Simulation summary

| compound | space group | case | method | exfoliation energy in HSE06 without a dispersion term [meV/Å²] |
|---|---|---|---|---|
| Co2O12Si4Ti | P-1 | scheme: MBD-FI, parts: layers | HSE06 without dispersion (on r2SCAN+U+rVV10's structures) | -2.7 |
| Ti2Nb4N3Cl6 | C2/m | scheme: MBD-FI, parts: layers | HSE06 without dispersion (on r2SCAN+D4's structures) | -2.2 |
| BiScO2(OH)2 | Cm | scheme: MBD-FI, parts: layers | HSE06 without dispersion (on r2SCAN+D4's structures) | 38.7 |
| HfTe3 | P2_1/m | scheme: MBD-FI, parts: layers | HSE06 without dispersion (on r2SCAN+D4's structures) | 3.0 |
| HfTe | P4/nmm | scheme: MBD-FI, parts: layers | HSE06 without dispersion (on r2SCAN+rVV10's structures) | 9.3 |
| BaCrP | P4/nmm | scheme: MBD-FI, parts: layers | HSE06 without dispersion (on r2SCAN+rVV10's structures) | 15.1 |
| O5V2 | C2/m | scheme: MBD-FI, parts: layers | HSE06 without dispersion (on r2SCAN+D4's structures) | -3.2 |
| Co6Mo2O17Ta2 | R32 | scheme: MBD-FI, parts: layers | HSE06 without dispersion (on r2SCAN+U+rVV10's structures) | -0.2 |